Calculated properties

[r2SCAN+rVV10 on rescaled rev-vdW-DF2 geometries] N_Cu in Cu(110) (site depth 2.5 Å), N relaxes off the site (remark: the same calculation in rev-vdW-DF2 missed its lab check on pure metals; metastable, as a structure with a displaced host atom lies lower): substitution energy (N taken from gaseous NH3 minus 3/2 H2, Cu returned to solid Cu) = 3.63 eV, segregation energy (from the like site 3.7 Å deep, negative if this site is favored) = -0.09 eV
[RPBE on rescaled rev-vdW-DF2 geometries] one F atom filling a single Ti vacancy 1.8 Å beneath the Si-terminated (111) facet of TiSi2 (C54), axes a < b < c, F relaxes off the site (remark: the same calculation in rev-vdW-DF2 missed its lab check on pure metals; the clean surface is partly reconstructed; metastable, as the impurity lies lower away from the site): substitution energy (F taken from gaseous HF minus ½ H2, Ti returned to solid Ti) = 2.94 eV, segregation energy (from the like site 4.7 Å deep, negative if this site is favored) = -1.71 eV
[rev-vdW-DF2] Br_Ru in Ru(10-10) (site depth 3.0 Å) (remark: this method missed its lab check on pure metals): substitution energy (Br taken from gaseous HBr minus ½ H2, Ru returned to solid Ru) = 4.23 eV, segregation energy (from the like site 4.6 Å deep, negative if this site is favored) = -0.01 eV
[RPBE on rescaled rev-vdW-DF2 geometries] H_Ir in Ir(111) (site depth 4.4 Å), H sits at the side of the vacancy, whose formation is included (remark: the same calculation in rev-vdW-DF2 missed its lab check on pure metals): substitution energy (H taken from gaseous ½ H2, Ir returned to solid Ir) = 2.02 eV
[rev-vdW-DF2] Mg-substituted tetragonal MoSi2(112) (Si-terminated, one Si → Mg, site depth 0.5 Å) (remark: this method missed its lab check on pure metals): substitution energy (Mg taken from solid Mg, Si returned to solid Si) = -0.07 eV, segregation energy (from the like site 4.4 Å deep, negative if this site is favored) = -1.45 eV
[RPBE on rescaled rev-vdW-DF2 geometries] Ni/Si-terminated NiSi(111) with one Ni atom 4.0 Å below the surface replaced by H, axes b < a < c, H sits at the side of the vacancy, whose formation is included (remark: the same calculation in rev-vdW-DF2 missed its lab check on pure metals): substitution energy (H taken from gaseous ½ H2, Ni returned to ferromagnetic solid Ni) = 2.50 eV
[BEEF-vdW on rescaled rev-vdW-DF2 geometries] C_Cu in CuAl2(001) (θ phase, Al-terminated, site depth 1.0 Å), C relaxes off the site (remark: the same calculation in rev-vdW-DF2 missed its lab check on pure metals): substitution energy (C taken from gaseous CH4 minus 2 H2, Cu returned to solid Cu) = 2.43 eV, segregation energy (from the like site 3.5 Å deep, negative if this site is favored) = -1.11 eV
[rev-vdW-DF2] I in place of one Si atom in the top plane of the Si-terminated CoSi2(111) surface, I relaxes off the site (remark: this method missed its lab check on pure metals; the thin clean slab is slightly more stable with its upper planes slid): substitution energy (I taken from gaseous HI minus ½ H2, Si returned to solid Si) = -0.81 eV, segregation energy (from the like site 6.1 Å deep, negative if this site is favored) = -4.10 eV